- InGaZnO4 (amorphous, quench rate = 270 K/ps), 10 non-hydroxyl O atoms (those within 4 Å of the defect) at interstitial H (charge -1; as a hydroxyl; nearest metals Zn at 2.6 Å, Zn at 2.7 Å, Zn at 2.8 Å, In at 2.9 Å and In at 3.3 Å): r²SCAN (remark: not checked against measurements; a learned potential made the glass; metals trap two of the electrons, and in HSE06 such forms are almost never as stable as charge +1; includes a lasting rearrangement of the glass; without the cell's charged background, about 0.2 eV higher per unit of positive charge) initial-state ⟨E_B(defect) − E_B(no defect)⟩ for the O 1s level of the same atoms -0.08 eV